Simulation summary

At the r2SCAN+rVV10 level, Zr2GeTiO8 (space group I-4) shows a theoretical band gap of 3.7 eV.